Within GGA-PBEsol, Hf2B3C (space group Imm2) (using the Y2B3C cell parameters) (remark: without LO-TO splitting) is found to have a highest optical phonon frequency at Γ of 748 1/cm. Within GGA-PBEsol, SrZn2SnGe (space group I4mm) (remark: without LO-TO splitting) is found to have a highest optical phonon frequency at Γ of 206 1/cm. CaCdAsH (space group P6_3mc) ([11-20] axis strained uniaxially by +1%) was studied in GAM (remark: without LO-TO splitting), where its highest optical phonon frequency at Γ equals 1198 1/cm. Within r²SCAN, AgCuZnGeTe4 (space group I-4) (-1.5% biaxial strain in the (001) plane) (remark: without LO-TO splitting) is found to have a highest optical phonon frequency at Γ of 223 1/cm.